Calculated properties

PET-OMAD-S (machine-learned potential) predicts that HgZn2Te3 (space group Imm2) has an energy of formation of -0.31 eV per atom.
r2SCAN gives NiAg2Cu2Al5 (space group Cm) an energy of formation of -0.20 eV per atom.
PET-OMAD-S+D3(BJ) (machine-learned potential) gives La2SiBr2 (space group P-3m1) an energy of formation of -1.45 eV per atom.
r2SCAN gives W5Ge (space group Cmmm) an energy of formation of 0.22 eV per atom.
optPBE-vdW predicts that Li2MoS4 (space group I-42m) has an energy of formation of -0.99 eV per atom.
TM gives Ru12Al2Ge (space group I4/m) (remark: doubtful: it includes the strain energy of another functional's geometry) an energy of formation of -0.05 eV per atom.
r2SCAN gives CrTa2Se4 (space group C2/m) (remark: doubtful: it includes the strain energy of another functional's geometry) an energy of formation of -0.82 eV per atom.
OFR2 gives CaVS3 (space group Pnma) (remark: doubtful: it includes the strain energy of another functional's geometry) an energy of formation of -1.41 eV per atom.
r2SCAN predicts that RhCo3Ni (space group Imm2) (remark: doubtful: it includes the strain energy of another functional's geometry) has an energy of formation of 0.06 eV per atom.
PBEsol gives EuCa2Sn4 (space group Immm) an energy of formation of -0.60 eV per atom.
mBEEF gives ScAsRu2O6 (space group C2/m) (remark: doubtful: it includes the strain energy of another functional's geometry) an energy of formation of -1.15 eV per atom.
PET-OMAD-S (machine-learned potential) predicts that MgCd3Ta2Pd18 (space group I4mm) has an energy of formation of -0.44 eV per atom.